Computed values

Task: estimate the PBE+D3(BJ) result for a two-dimensional crystal of monoclinic BiVSe4 (space group P2/m) (1-layer) (remark: doubtful: the cell's symmetry or starting geometry may have kept it from a lower structure).
Answer: formation energy -0.2 eV/atom

Task: estimate the PBEsol result for BaSrTi2O6 (space group P4/mmm).
Answer: formation energy -3.2 eV/atom

Task: estimate the r²SCAN result for monoclinic ScGaInAlO6 (space group Cm) (remark: doubtful: it includes the strain energy of another functional's geometry).
Answer: formation energy -2.7 eV/atom

Q: What does PBE give for monoclinic ordered Hf0.125Zr0.875C (space group C2/m) (remark: doubtful: it includes the strain energy of another functional's geometry)?
A: The formation energy is -0.9 eV/atom.

Q: What does WC give for MgZn4Te5 (space group R3m) (remark: doubtful: it includes the strain energy of another functional's geometry)?
A: The formation energy is -0.4 eV/atom.

Task: estimate the PBE result for alpha-NaS (space group P-62m) (remark: doubtful: it includes the strain energy of another functional's geometry).
Answer: formation energy -0.8 eV/atom
Experimentally, NaS (P-62m) has a formation enthalpy of -397 kJ/mol for Na2S2, or -1.029 eV/atom (298 K).

Task: estimate the PET-OMat-S+D3(BJ) (machine-learned potential) result for rhombohedral BiSbI6 (space group R3).
Answer: formation energy -0.7 eV/atom

Task: estimate the PBEsol result for orthorhombic ordered VTa0.5Nb0.5O4 (space group Immm) (remark: doubtful: it includes the strain energy of another functional's geometry).
Answer: formation energy -2.7 eV/atom

Task: estimate the PBEsol result for IrCo6 (space group R-3).
Answer: formation energy 0.0 eV/atom

Q: What does PBEsol give for PtPdSi2 (space group Pmn21)?
A: The formation energy is -0.7 eV/atom.

Task: estimate the PBE result for monoclinic Y3ScGaInN6 (space group Cm) (remark: doubtful: it includes the strain energy of another functional's geometry).
Answer: formation energy -1.1 eV/atom

Task: estimate the PET-OMAD-S+D3(BJ) (machine-learned potential) result for ScIn2AlN4 (space group Cm).
Answer: formation energy -0.8 eV/atom